compound, space group, theory, result
NiSi2O5, P1, r²SCAN+U, ρ 3.19 g/cc; energy relative to competing phases 48 meV atom⁻¹
Mo4Nb3Li3B20, Immm, r²SCAN, ρ 5.75 g/cc; energy relative to competing phases 40 meV atom⁻¹; cohesion energy 6.23 eV per atom; DOS at the Fermi level 0.22 per eV per atom